At the PBEsol level, a neutral O vacancy (site 2 of 2) in Ti$_{6}$C$_{2}$NO$_{3}$ (C2/m, monoclinic) (36-atom simulation cell, with respect to the elemental phases) shows a ΔE$_{f}$ of 4.75 eV.

At the PET-MAD-S 1.6 (machine-learned potential) level, a neutral N vacancy in Zr$_{3}$MgN (Pm$\bar{3}$m, cubic) (35-atom simulation cell, with respect to the elemental phases) shows a ΔE$_{f}$ of 5.11 eV.

At the HSE06 level, a neutral I vacancy (2-fold site) in Zn3PBrI2 (Pm) (28-atom cell, from the pure elements) shows a ΔE$_{f}$ of 2.90 eV.

According to r2SCAN, a neutral Au interstitial in Sn$_{6}$CuAu$_{2}$Ni$_{3}$ (P$\bar{3}$1m, trigonal) (36-atom simulation cell, with respect to the elemental phases) has a ΔE$_{f}$ of 0.09 eV.